Within PBEsol on HSE06 geometries, the nitrogen–gallium complex (NO–GaIn) in c-In2O3 (charge +2, spin 1/2, on the In site with 6 O at a mean 2.19 Å, about C1 symmetry, nucleus: In with 6 O at 2.13 to 2.34 Å, 3.32 Å from the atom with the most spin) is found to have a quadrupole coupling eQVzz/h of ¹¹⁵In of 186 MHz and a net spin on the atom (in its Voronoi cell) of 0.013 electrons.